Calculations on a (001)-oriented tetragonal DyPdIn5 surface [P4/mmm] with r2SCAN yield a WF of 4.2 eV.